DFT results

AlBP₂ [No. 160] / PBE+D3(BJ) / theoretical band gap 0.45 eV
VNb₄N₅ [No. 187] / PBE / electronic DOS in a window of about ±0.2 eV centered on the Fermi energy 0.138 states/eV per atom
Ba3HfTi2O9 [Amm2] / SevenNet-l3i5 (machine-learned potential) / volume per atom 14.1 A^3/atom
Zn₂HgSeTe₂ [No. 119] / LDA (remark: doubtful: the gap is so narrow that the bands may be inverted) / CBM effective mass 0.03 m_0